Task: estimate the HSEsol result for triclinic LiCuGa₂Se₃S [P1, triclinic].
Answer: hole effective mass mh* harmonically averaged over directions 0.456 m0, arithmetic mean of the Voigt and Reuss shear moduli 26.97 GPa, isotropic Young's modulus in the Voigt–Reuss–Hill (VRH) scheme 70.16 GPa, maximum phonon frequency at Γ (simulation cell) 407.6 cm-1, mixing enthalpy with respect to I4̄ LiCuGa₂Se₄ and I4̄ LiCuGa₂S₄ 3.179 meV per atom and Poisson's ratio (Voigt–Reuss–Hill average) 0.300

Task: estimate the PBEsol result for tetragonal ScAu₂Sn intermetallic [P4/mmm, tetragonal].
Answer: average DOS within approximately ±0.2 eV of the Fermi level 0.532 states/eV per atom, mean magnitude of the group velocity on the Fermi surface 6.717 10⁵ m/s, arithmetic mean of the Voigt and Reuss shear moduli 34.65 GPa, isotropic Young's modulus in the Voigt–Reuss–Hill (VRH) scheme 94.37 GPa, elastic stiffness coefficient c11 150.5 GPa and elastic stiffness coefficient c12 79.34 GPa

Q: What does SevenNet-l3i5 (machine-learned potential) give for trigonal lanthanum titanium bismuth oxide LaTiBiO₆ [P312, trigonal]?
A: The arithmetic mean of the Voigt and Reuss shear moduli is 42.59 GPa, the isotropic Young's modulus in the Voigt–Reuss–Hill (VRH) scheme is 113.9 GPa, the elastic stiffness coefficient c11 is 210.1 GPa, the elastic stiffness coefficient c12 is 118.9 GPa, the elastic stiffness coefficient c13 is 81.41 GPa and the elastic stiffness coefficient c33 is 126.9 GPa.

Q: What does DD-r2SCANH give for monoclinic K₂Al₂Se₃Te [C2, monoclinic] (at the lattice parameters of Ag₂Al₂Se₃Te)?
A: The calculated lowest direct bandgap is 4.243 eV.